First-principles data

[HSE06 (partly with r2SCAN force constants) + T-matrix and Boltzmann transport] 4H-silicon carbide, cadmium-on-silicon substitution, 4H phase, 1×10²⁰ defects/cm³ on Si h sites, +1 charge state, spin moment 3 μ_B each, excluding scattering by free carriers (remark: the same calculation in r2SCAN missed its lab check on dopants that give free carriers; the defect's scattering is probably a little low; leaves out scattering by the defect's spin or reorientation; from a small supercell, whose images affect the defect strongly): κ_L (⊥ c, 300 K) = 168 W m⁻¹ K⁻¹, lattice thermal conductivity along the c axis at 300 K = 148 W m⁻¹ K⁻¹